First-principles data

Task: estimate the rigid-ion Morse (force field) result for MgZn7O8 [Cm] (+2% uniaxial strain along [100]).
Answer: energy difference ΔE with respect to the unstrained lattice 1.431 meV atom⁻¹ and uniaxial stress σ (positive in tension) 2.049 GPa

Q: What does rev-vdW-DF2 give for Mo2SeTe3 [P3m1] (+1% biaxial strain in the (0001) plane)?
A: The cell volume per atom is 25 Å^3/atom.